First-principles data

According to DFT-PBE, Sn2SbVO6 in Amm2 (remark: doubtful) has a reciprocal of the direction-averaged inverse hole effective mass of 0.551 m₀.
At the DFT-PBE level, Pb6 S5 Se1 in C2/m, #12 ((010) in-plane biaxial strain of -1.5%) shows a reciprocal of the direction-averaged inverse hole effective mass of 0.136 m₀, an energy relative to the unstrained structure of 4.012 meV atom⁻¹ and a mean in-plane normal stress in the tension-positive convention of -1.548 GPa.
At the WC level, a nanosheet of Bi1 Ge1 Sb1 Te4 (under an in-plane biaxial strain of +1%) shows a reciprocal of the direction-averaged inverse hole effective mass of 0.398 m₀.
According to r2SCAN+D4, Cd1 Mg3 O6 Zn2 in P3m1, #156 has a reciprocal of the direction-averaged inverse hole effective mass of 1.276 m₀.
At the WC level, cubic perovskite CaHfO₃ (remark: doubtful) shows a reciprocal of the direction-averaged inverse hole effective mass of 1.264 m₀.
At the BLYP level, Ge1 O6 Si2 in C222, #21 ((001) in-plane biaxial strain of -0.8%) (remark: doubtful) shows a reciprocal of the direction-averaged inverse hole effective mass of 2.734 m₀.
At the DFT-PBE level, Fe2 Hf1 O6 Sr1 in R3, #146 ((0001) in-plane biaxial strain of +3%) shows a reciprocal of the direction-averaged inverse hole effective mass of 2.998 m₀, a largest local magnetic moment (spin contribution) of 3.753 μB, an energy relative to the unstrained structure of 18.28 meV atom⁻¹ and a mean in-plane normal stress in the tension-positive convention of 8.044 GPa.
At the TASK level, K1 La1 O2 in R-3m, #166 ((10-10) in-plane biaxial strain of +3.6%) shows a reciprocal of the direction-averaged inverse hole effective mass of 1.666 m₀.